Computed values

With r²SCAN, we obtain for the lanthanum scandium aluminum oxide La₂ScAlO₆ [No. 12] (+3% biaxial strain in the (100) plane, other dimensions held) a ⟨d_NN⟩ of 2.067 Å, a distance from lanthanum to the closest atom in its first coordination shell of 2.439 Å and a longest center-to-vertex distance in the La coordination polyhedron of 2.561 Å.
With GGA-PBE, we obtain for monoclinic hafnia [No. 14] (+5.4% shear strain between [001] and [010]) a ⟨d_NN⟩ of 2.069 Å, a distance from hafnium to the closest atom in its first coordination shell of 2.033 Å and a longest center-to-vertex distance in the Hf coordination polyhedron of 2.353 Å.